orthorhombic Cu2 Sn1 Te3 [Imm2, No. 44] (ε_biax = +2% in the (010) plane) was studied in HSE12s, where its energy relative to the unstrained cell equals 6.565 meV/atom and its mean in-plane stress, positive in tension equals 1.755 GPa.
monoclinic O6 Sb1 Sn1 Ta1 [C2, No. 5] was studied in DFT-r2SCAN, where its density equals 7.415 g/cm³, its mean distance to the nearest neighbour equals 1.953 Å, its lattice constant a equals 17.27 Å, its lattice constant b equals 4.846 Å, its lattice constant c equals 5.541 Å and its β of the conventional cell equals 91.31 °.